Simulation summary

According to DFT-r2SCAN, monoclinic AsRbS2 (Cc) (+2% biaxial strain in the (010) plane, other dimensions held) has an energy relative to the unstrained cell of 3.177 meV/atom and a mean in-plane stress, positive in tension of 0.736 GPa.

According to DFT-HSE06, monoclinic Ag2Al2Se3Te (C2) has a formation energy of -0.69 eV/atom.

At the DFT (LDA) level, MgYAu2 (Fm-3m) shows a density of states within about 0.2 eV of the Fermi level of 0.522 states/eV per atom and a mean Fermi velocity of 7.329 10⁵ m/s.

At the PET-OMat-S (machine-learned potential) level, Al5AsSb4 (R3m) shows a lowest optical phonon at the zone centre (negative if imaginary) of 37.98 cm⁻¹.

At the DFT-r2SCAN level, monoclinic ordered Hf0.25Zr0.75O2 (P2/m) shows a mean distance from the Zr site to its 6 nearest neighbours of 2.105 Å.

According to DFT-PBEsol, trigonal Ag2Cu2LaMg (P-3m1) has a lowest optical phonon at the zone centre (negative if imaginary) of 61.82 cm⁻¹.

According to DFT-HSE06, orthorhombic CGe5Si2 (Cmm2) (at 16 GPa) has a lowest optical phonon at the zone centre (negative if imaginary) of 72.55 cm⁻¹.

At the vdW-DF-cx level, tetragonal CuNiV2 (P4/mmm) shows a density of states within about 0.2 eV of the Fermi level of 0.977 states/eV per atom and a mean Fermi velocity of 3.351 10⁵ m/s.